DFT results

formula  space group  case  theory  result
Cr2Rh3Cu  P4/mmm  -  SevenNet-0 (machine-learned potential)  C$_{44}$ 85.22 GPa; Poisson's ratio ν$_H$ in the Hill approximation 0.415; isotropic aggregate V$_P$ 5.227 km/s; transverse wave speed c$_T$ in a polycrystalline solid 1.990 km/s; elastic Debye temperature θ$_D$ 284.4 K
CsF$_6$LiZr  P312, #149  +1.5% biaxial strain in the (0001) plane  GW (G0W0@r2SCAN)  computed direct gap E$_g$,dir 10.76 eV
Cu$_4$GaMg$_3$  I4/mmm, #139  -  HSE06  V/N 14.9 Å³ per atom
As$_2$BiSn$_4$  P1, #1  -  r²SCAN  DOS within ~0.4 eV of E$_F$ 0.246 states/eV per atom